DFT results

Within r2SCAN, amorphous In27.3Ge10.6O62.1 (remark: a learned potential made the glass) is found to have a total dielectric constant (electronic + ionic) of 13.867. amorphous SbTeSe (atomic ratio Sb:Te:Se = 40:29:31) was studied in r2SCAN (remark: a learned potential made the glass), where its total dielectric constant (electronic + ionic) equals 36.780.